At the HSE level, a defect pair of Ti at the Si position and P at the C position in 4H-SiC in P6₃mc (4H host, 0 charge state, spin-1/2 center at quasi-cubic C and Si sites, symmetry close to Cs) (remark: not fully relaxed) shows a N↑ − N↓ summed over all C atoms of 0.12 electrons, a N↑ − N↓ summed over all P atoms of 0.02 electrons, a N↑ − N↓ summed over all Si atoms of 0.14 electrons and a N↑ − N↓ summed over all Ti atoms of 0.72 electrons.

At the LAK + Landauer transport level, W occupying Al sites at a symmetric tilt boundary in CsCl-type NiAl (Σ = 5, boundary plane (210), tilt axis [001]) (solute coverage of 1.36 nm⁻²) (remark: the same calculation in r2SCAN missed its lab check on pure metals' clean boundaries; may not be converged) shows an added area-specific resistance vs. the undoped boundary of 0.231 fΩ m², an area-normalized resistance of 1.08 fΩ m², a mean electron reflection probability of 52.3 % and a Landauer conductance divided by cross-sectional area of 0.4834 ×10¹⁵ S/m².

According to PBEsol ΔSCF on r2SCAN+rVV10 geometries, a C atom (bonded to 3 C, and to Mo of the surface) of intact adsorbed Pt(MeCp)Me3 on pristine Mo(110) (coverage = 0.89/nm2) (remark: its lab check passed, but had no case like this; partly dissociated, with a bond stretched by over 18%) has an EB(C 1s) (EF = 0, calibrated to one experimental line) of 284.82 eV.

According to HSE, Tc on Ga's site in InGaZnO4 in P2/m (Ga and Zn ordered in rows, charge +1, spin 3/2, about Cs symmetry, nucleus: In with 6 O at 2.15 to 2.32 Å, 3.72 Å from the atom with the most spin) (remark: the isotropic part lacks core polarization) has an A_iso(¹¹⁵In) of 11.6 MHz and an anisotropic ¹¹⁵In hyperfine interaction constant b (A∥ = a + 2b) of 1.20 MHz.